First-principles data

Calculations on TiNiSi-type MnNiSi with r2SCAN meta-GGA yield a formation enthalpy of -0.5 eV/atom. Calculations on orthorhombic BaZn₂O₃ (space group Immm, orthorhombic) (spin-unpolarized) with r2SCAN meta-GGA yield a formation enthalpy of -2.0 eV/atom. With r²SCAN+rVV10, we obtain for orthorhombic ordered Ga₀.₂Al₀.₈Sb (space group Imm2, orthorhombic) a formation enthalpy of -0.2 eV/atom. Calculations on rhombohedral ordered ZnSe₀.₅S₀.₅ (space group R3m, rhombohedral) with r2SCAN meta-GGA yield a formation enthalpy of -0.9 eV/atom. With r2SCAN meta-GGA, we obtain for Cu3AsSe2S2 (space group C2) a formation enthalpy of -0.2 eV/atom. With r2SCAN meta-GGA, we obtain for La2TiN3 (space group Cmcm) a formation enthalpy of -1.5 eV/atom. Calculations on Ag4HfTe4 (space group Pbam) with r2SCAN meta-GGA yield a formation enthalpy of -0.3 eV/atom. With r²SCAN+rVV10, we obtain for Rb2Sn2O3 (space group R-3m) a formation enthalpy of -1.6 eV/atom.